Simulation summary

formula & symmetry & case & functional & valence band maximum below the vacuum level [eV] \\
\hline
orthorhombic SnSi$_{2}$Ge$_{3}$(100) slab & Pmn2$_{1}$, orthorhombic & film thickness: 6.1 Å, termination: H & DFT-PBEsol & 4.71 \\
WMoTe4 & Pmma & sheet, 2 layers & HSE06@PBE & 4.83 \\